[rev-vdW-DF2] solid Ta(C5H10N)5 (C5H10N has SMILES C1CC[N-]CC1), molecular crystal, space group P21/c, 4 formula units per primitive cell: mean distance between bonded tantalum and nitrogen atoms = 2.047 Å, closest intermolecular H···H contact = 2.12 Å, minimum intermolecular C–H distance = 2.80 Å, closest intermolecular C···C contact = 3.46 Å